Calculated properties

r2SCAN molecular dynamics gives one impact of a neutral 25 eV Ar atom on monoclinic-phase HfO2(-111) without adsorbates (incident along the normal, aimed at a point 0.1 Å from the highest atom, which is O, on a line that passes 0.10 Å from O at the top and 1.82 Å from Hf 0.9 Å below the top, slab at 0 K) (remark: not checked against measurements; one trajectory, not a mean) a kinetic energy of the reflected argon atom of 0.46 eV, a reflected Ar energy as a percentage of its incident energy of 1.9 %, an angle between the outgoing direction of the reflected Ar and the surface normal of 26 deg and a deflection angle of the reflected Ar from its incoming direction of 154 deg.
r2SCAN molecular dynamics gives one impact of a neutral 25 eV Ar atom on bare Mo(110) surface (incident along the normal, on a line that passes 1.56 Å from Mo at the top and 1.68 Å from Mo at the top, slab at 0 K) (remark: not checked against measurements; one trajectory, not a mean) a kinetic energy of the reflected argon atom of 2.20 eV, a reflected Ar energy as a percentage of its incident energy of 8.8 %, an angle between the outgoing direction of the reflected Ar and the surface normal of 2 deg and a deflection angle of the reflected Ar from its incoming direction of 178 deg.